{"formula": "L12 Fe3Ge", "case": "under biaxial strain of +1.6% in the (001) plane, other dimensions fixed", "xc": "SevenNet-l3i5 (machine-learned potential)", "ΔE vs. the undeformed cell [meV/atom]": 5.980, "average in-plane stress (tensile positive) [GPa]": 4.869}